DFT results

ordered ReSi0.5Ge0.5(100) surface (P21), 9.7 Å film by PET-OMat-S (machine-learned potential) → surface energy per unit area 1.75 J/m^2